PET-OMAD-S (machine-learned potential) run on ZnSiSb₂ (I-42d, tetragonal) finished: shear modulus (VRH average) = 30.47 GPa, isotropic Young's modulus in the Voigt–Reuss–Hill (VRH) scheme = 76.41 GPa, elastic stiffness constant C11 = 79.24 GPa, elastic stiffness constant C12 = 37.82 GPa, elastic stiffness constant C13 = 38.38 GPa, elastic stiffness constant C33 = 78.15 GPa